Calculated properties

- Rh₁₁PtNb₄ [I4/mmm]: r²SCAN cell parameter a 7.762 Å, c 7.721 Å
- TiSc₂As₃ [I4/mmm]: r²SCAN cell parameter a 3.804 Å, c 16.08 Å, ρ_calc 5.173 g/cm³, mean nearest-neighbour (NN) spacing 2.648 Å, minimum interatomic distance 2.613 Å
- In₂Sc₃Y₂N₇ [I4mm], O(N) (next to 5 Sc and 1 Y), 7.14% O doping: r²SCAN cell parameter a 3.316 Å, c 32.49 Å, average distance from the dopant site to its 6 nearest neighbors 2.340 Å, relative variation of the volume per atom -0.380 %
- AgCuHgSnS4 [I-4], Zn substituting for Cu, 1 in 8: r²SCAN cell parameter a 5.768 Å, c 11.11 Å, average distance from the dopant site to its 4 nearest neighbors 2.346 Å, relative variation of the volume per atom 0.738 %